r2SCAN run on O vacancy with added H near the interface of SiO₂ on relaxed Si₀.₂₅Ge₀.₇₅(001), 0.0 Å into the amorphous SiO2 from interface 1 (remark: one site in one model; shallow levels aren't counted) finished: stable charge state q at EF = EV (Si₀.₂₅Ge₀.₇₅) = 1 e, q (EF at Si₀.₂₅Ge₀.₇₅ CBM) = -1 e